First-principles data

Task: estimate the rev-vdW-DF2 result for diffusion of the Si vacancy along the coincidence interface of B20 CoSi(001) with two sheets of graphene (4 surface cells on 15 of graphene, rotated 15°, with graphene strained by 0.8% and -3%) (remark: the same calculation in r2SCAN missed its lab check; an idealized interface; the defect probably lies lower away from the interface; not relaxed in its magnetic state; the interface was relaxed in a higher electronic state).
Answer: defect segregation energy, E_seg, from the CoSi bulk to the boundary (negative for attraction) -0.31 eV